crystal	system	theory	remark	result
hydroxylated (0001) surface of wurtzite ZnO with 5.6 bridging OH groups per nm²	reaction MoO2Cl2 → MoO2Cl* + Cl*, 1.08 nm² cell	HSE06-D3(BJ)//r2SCAN+rVV10	r2SCAN+rVV10 missed its lab check on barriers; a higher saddle may lie on the way; a lower path may exist; other bonds change too; the polar slab has an unscreened field	TS energy relative to separated reactants -3.66 eV
methylated amorphous SiO2 (a model of SiOCH), with 2.8 Si-CH3 and 1.4 OH per nm²	reaction O-H* + AlEt3 → O-AlEt2* + C2H6 (AlEt3 = triethylaluminium) at a full inhibitor layer of (dimethylamino)trimethylsilane (bound by SiMe3(NMe2) + H* → SiC3H9* + C2H7N; 0.7 per nm²), 1.45 nm² cell	ωB97M-V//r2SCAN+rVV10	not checked against measurements; one patch of a glass that a learned potential made; the slab may have a lower form	TS energy relative to separated reactants 0.53 eV; activation barrier relative to the adsorbed state 1.43 eV; change in transition-state energy on inhibition, inhibited minus uninhibited, most favourable site on each surface 1.22 eV; reaction energy from the separated reactants to the adsorbed products -1.83 eV; reaction energy to the fully separated products, referenced to the separated reactants -1.48 eV
amorphous Si3N4 with 4.3 NH2 and 4.3 NH per 100 Å² of surface	reaction N-H* + Ru(tmm)(CO)3 → N-Ru(CO)3(tmm·H)* (Ru(tmm)(CO)3 = tricarbonyl(trimethylenemethane)ruthenium) at a full inhibitor layer of butyltrihydroxysilane (bound by Si(nBu)(OH)3 + NH2* → SiC4H11O3* + NH3; 3.4 per nm²), less one molecule per cell,, 1.16 nm² cell	optB88-vdW//r2SCAN+rVV10	not checked against measurements; its edge-sharing tetrahedra may be unusually reactive; one patch of a glass that a learned potential made; the reference layer relaxed to a lower form; the slab has a lower form	TS energy relative to separated reactants 1.13 eV; activation barrier relative to the adsorbed state 2.08 eV; change in transition-state energy on inhibition, inhibited minus uninhibited, most favourable site on each surface 1.00 eV; reaction energy from the separated reactants to the adsorbed products 0.50 eV
pristine Pt(111)	reaction Ru(tmm)(CO)3 → Ru(tmm)(CO)2* + CO* (Ru(tmm)(CO)3 = tricarbonyl(trimethylenemethane)ruthenium) at a full inhibitor layer of (dimethylamino)trimethylsilane (bound by SiMe3(NMe2) → SiC5H14N* + ½ H2; 1.8 per nm²), less one molecule per cell,, 1.67 nm² cell	r2SCAN+rVV10	not checked against measurements	TS energy relative to separated reactants -3.82 eV; activation barrier relative to the adsorbed state 0.26 eV; change in transition-state energy on inhibition, inhibited minus uninhibited, most favourable site on each surface -0.12 eV; reaction energy from the separated reactants to the adsorbed products -4.12 eV
pristine Ru(0001)	reaction HfCp(NMe2)3 → C11H22HfN3* + H* (by C-H scission; HfCp(NMe2)3 = (cyclopentadienyl)tris(dimethylamido)hafnium) at a full inhibitor layer of benzaldehyde (bound by benzaldehyde → C7H5O* + ½ H2; 2.5 per nm²), 1.57 nm² cell	rev-vdW-DF2//r2SCAN+rVV10	not checked against measurements	TS energy relative to separated reactants 0.42 eV; activation barrier relative to the adsorbed state 1.28 eV; change in transition-state energy on inhibition, inhibited minus uninhibited, most favourable site on each surface 2.76 eV
amorphous Al2O3	reaction Al-O + CH3OH → Al-OCH3 + H-O of one molecule with one Al-O bond, mean over 2 typical bonds	rev-vdW-DF2 on r2SCAN+rVV10 geometries	barely checked against measurements; a learned potential made the glass; probably about 0.2 eV too low, to judge by coupled cluster on molecules; the search is unsure in glasses with a metal; many such bonds gave no path; the molecule may have easier ways to react; at some sites the attacked bond doesn't fully break; a higher saddle may lie on the way; at some sites it includes a lasting rearrangement of the glass	TS energy (relative to the isolated molecule and bare glass) 4.69 eV
pristine Cu(111)	reaction HfCl4 → HfCl3* + Cl* at a full inhibitor layer of hexanethiol (bound by HexSH → C6H13S* + ½ H2; 6.1 per nm²), 1.48 nm² cell	optB88-vdW//r2SCAN+rVV10	not checked against measurements; an inhibitor lifts off the surface, over an unknown barrier; from a constrained structure, not a true saddle; includes a rearrangement of the surface; the inhibitors move aside, over an unknown barrier; the top may be a constrained point on the way into the layer	TS energy relative to separated reactants 1.53 eV; activation barrier relative to the adsorbed state 1.92 eV; change in transition-state energy on inhibition, inhibited minus uninhibited, most favourable site on each surface 2.24 eV
amorphous HfO2 with 6.7 OH per nm²	reaction [C5H7O2]* + HfCp(NMe2)3 → NMe2* + [C5H7O2]Hf(C5H5)(NMe2)2* (HfCp(NMe2)3 = (cyclopentadienyl)tris(dimethylamido)hafnium) at a full inhibitor layer of acetylacetone (enol) (bound by Hacac + OH* → C5H7O2* + H2O; 3.3 per nm²), less one molecule per cell,, 1.19 nm² cell	ωB97M-V//r2SCAN+rVV10	not checked against measurements; a higher saddle may lie on the way; from a constrained structure, not a true saddle; one patch of a glass that a learned potential made	TS energy relative to separated reactants 1.76 eV; activation barrier relative to the adsorbed state 2.59 eV
pristine W(110)	reaction Mo(CO)6 → Mo(CO)6* (between the inhibitors) at a full inhibitor layer of butyl(dimethylamino)dimethylsilane (bound by SiMe2(nBu)(NMe2) → SiC8H20N* + ½ H2; 2.0 per nm²), 1.48 nm² cell	rev-vdW-DF2//r2SCAN+rVV10	not checked against measurements; the inhibitors move aside, over an unknown barrier; the top may be a constrained point on the way into the layer	TS energy relative to separated reactants 1.43 eV; activation barrier relative to the adsorbed state 1.91 eV
hydrogenated amorphous silicon carbonitride (SiCN:H) with 39% H (modelled as Si36N22C28H54)	reaction Si-N + HF → Si-F + H-N of one molecule with one Si-N bond, at one 1.76 Å bond picked for a low transition state, with the attacked Si bonded to 1 H, 1 N and 2 C, and the leaving N to 3 Si at angles of 106° and 117° to the bond	r2SCAN+rVV10	barely checked against measurements; the glass is a bond-switching model; probably about 0.2 eV too low, to judge by coupled cluster on molecules; the highest of 2 saddles	TS energy (relative to the isolated molecule and bare glass) -0.20 eV; Ea (from the molecule's lowest state next to the bond) 0.30 eV
bare TiN(100)	reaction [C5H7O2]* + Hf(NMe2)4 → NMe2* + [C5H7O2]Hf(NMe2)3* (Hf(NMe2)4 = tetrakis(dimethylamido)hafnium) at a full inhibitor layer of acetylacetone (enol) (bound by Hacac → C5H7O2* + ½ H2; 3.4 per nm²), 1.78 nm² cell	rev-vdW-DF2//r2SCAN+rVV10	not checked against measurements; from a constrained structure, not a true saddle	TS energy relative to separated reactants 3.27 eV
amorphous Ta2O5 with 4.7 OH per nm²	reaction O-H* + HfCl4 → O-HfCl3* + HCl at a full inhibitor layer of butanethiol (bound by BuSH + OH* → C4H9S* + H2O; 3.1 per nm²), less one molecule per cell,, 1.27 nm² cell	rev-vdW-DF2//r2SCAN+rVV10	not checked against measurements; an unconfirmed saddle; one patch of a glass that a learned potential made; the slab has a lower form	TS energy relative to separated reactants -0.85 eV; activation barrier relative to the adsorbed state 0.72 eV; change in transition-state energy on inhibition, inhibited minus uninhibited, most favourable site on each surface 0.29 eV
clean TiSi2(001) with the C54 structure	reaction Ru(tmm)(CO)3 → Ru(tmm)(CO)2* + CO* (Ru(tmm)(CO)3 = tricarbonyl(trimethylenemethane)ruthenium) at a full inhibitor layer of aniline (bound by aniline → C6H6N* + H*; 4.5 per nm²), 1.57 nm² cell	r2SCAN+rVV10	not checked against measurements; from a constrained structure, not a true saddle; the inhibitors move aside, over an unknown barrier; the slab has a lower form	TS energy relative to separated reactants 4.05 eV; activation barrier relative to the adsorbed state 4.47 eV; change in transition-state energy on inhibition, inhibited minus uninhibited, most favourable site on each surface 6.44 eV
pristine Mo(110)	reaction MoO2(acac)2 → MoO(acac)2* + O* (MoO2(acac)2 = bis(acetylacetonato)dioxomolybdenum) at a full inhibitor layer of acetic acid (bound by AcOH → C2H3O* + O* + ½ H2; 3.9 per nm²), 1.54 nm² cell	optB88-vdW//r2SCAN+rVV10	not checked against measurements	TS energy relative to separated reactants -2.29 eV; activation barrier relative to the adsorbed state 0.46 eV; change in transition-state energy on inhibition, inhibited minus uninhibited, most favourable site on each surface 3.37 eV
amorphous organosilicate dielectric (SiCOH) with a CH2 bridge fraction of 0.25 (model composition Si32C16O48H32)	reaction Si-O + H2O → Si-OH + H-O of one molecule with one Si-O bond, at one 1.62 Å bond picked for a low product, with the attacked Si bonded to 4 O, and the leaving O to 2 Si at an angle of 162° to the bond	PBE0-D3(BJ) on r2SCAN+rVV10 geometries	barely checked against measurements; the glass is a bond-switching model; probably about 0.2 eV too low, to judge by coupled cluster on molecules	TS energy (relative to the isolated molecule and bare glass) 1.03 eV; Ea (from the molecule's lowest state next to the bond) 1.32 eV
hydroxylated monoclinic ZrO2(-111), with 4.5 bridging OH per nm²	reaction [C6H5N]H* + HfCl4 → [C6H5N]HfCl3* + HCl at a full inhibitor layer of aniline (bound by aniline + OH* → C6H6N* + H2O; 2.3 per nm²), 1.33 nm² cell	ωB97M-V//r2SCAN+rVV10	not checked against measurements; a higher saddle may lie on the way; from a constrained structure, not a true saddle; the true top may be higher	TS energy relative to separated reactants -0.53 eV; activation barrier relative to the adsorbed state 1.48 eV